Calculated properties

Fe<sub>2</sub>K<sub>9</sub>S<sub>7</sub> (P2<sub>1</sub>3, No. 198), (100) face, K-terminated, with KS beneath, from the bulk band edges by HSE06 => ionization energy 3.84 eV
LSO (Lu<sub>2</sub>SiO<sub>5</sub>), (001) face, Lu-terminated, with O beneath, from the bulk band edges by r2SCAN => ionization energy 5.15 eV
Ba<sub>8</sub>Sb<sub>4</sub>H<sub>2</sub>O (I4/mmm, No. 139), (101) face, BaO-terminated, with Ba beneath, from the bulk band edges by r2SCAN+rVV10 => ionization energy 2.38 eV
V<sub>3</sub>NbO<sub>10</sub> (P-4m2, No. 115), (102) face, terminated by 2 O (out of NbO<sub>3</sub>), with V (out of VO), O, VO (out of VO<sub>3</sub>) and 2 O beneath, from the bulk band edges by r2SCAN+rVV10 => ionization energy 7.41 eV
CaSrBa<sub>2</sub>Se<sub>4</sub> (P2/m, No. 10), (10-1) face, BaCaSe<sub>2</sub>-terminated, with Se beneath, from the bulk band edges by HSE06 => ionization energy 5.09 eV
Sr<sub>2</sub>NiP<sub>2</sub>O<sub>8</sub> (P2<sub>1</sub>/c, No. 14), (100) face, SrO-terminated, with O beneath, from the bulk band edges by r2SCAN+U => ionization energy 5.72 eV
Zn<sub>2</sub>MgN<sub>2</sub> (P-3m1, No. 164), (10-11) face, Zn-terminated, with N beneath, from the bulk band edges by HSE06 => ionization energy 4.21 eV
AlAgTeSe (Cc, No. 9), (11-1) face, Ag-terminated, with Se beneath, from the bulk band edges by HSE06 => ionization energy 5.75 eV
CdBeGe<sub>2</sub>P<sub>4</sub> (I-4, No. 82), (001) face, terminated by a half layer of P, with CdGe beneath, from the bulk band edges by HSE06 => ionization energy 5.75 eV
cubic perovskite AlLaO<sub>3</sub>, (110) face, terminated by a half layer of O, with LaAlO beneath, from the bulk band edges by r2SCAN => ionization energy 6.68 eV
SnBe<sub>2</sub>GeP<sub>4</sub> (I-4, No. 82), (101) face, Be-terminated, with P beneath, from the bulk band edges by HSE06 => ionization energy 5.54 eV
LaGaOSe2 (Pca21), (100) surface, ending in half a plane of O over Ga, from the bulk band edges by HSE06 => ionization energy 6.22 eV
Pb2NbO2(SeO3)2Cl (P21), (100) surface, ending in O over Se, from the bulk band edges by HSE06 => ionization energy 7.49 eV
Ga<sub>2</sub>AuCuO<sub>4</sub> (P-6m2, No. 187), (11-20) face, Ga2AuCuO4-terminated, with Ga2AuCuO4 beneath, from the bulk band edges by r2SCAN => ionization energy 4.76 eV
Mg<sub>2</sub>SiO<sub>4</sub> (P-3m1, No. 164), (10-10) face, O-terminated, with 2 Mg beneath, from the bulk band edges by r2SCAN => ionization energy 6.06 eV
Cu3TaTe3Se (R3m), (10-11) surface, ending in half a plane of Cu over Te, from the bulk band edges by HSE06 => ionization energy 4.73 eV